Simulation summary

Within MACE-MPA-0 (machine-learned potential), CrRh5 (P-62m) is found to have a C44 of 100.5 GPa, a VRH Poisson's ratio of 0.292, a longitudinal wave speed c_L in a polycrystal of 6.112 km s⁻¹, a polycrystalline transverse sound velocity of 3.315 km s⁻¹ and a θ_D from elastic constants of 459.8 K.